| crystal | space group | method | crystallographic density Dx [g/cm³] |
|---|---|---|---|
| Cs3NiCl5 | I4/mcm | r2SCAN+U+rVV10 | 3.52 |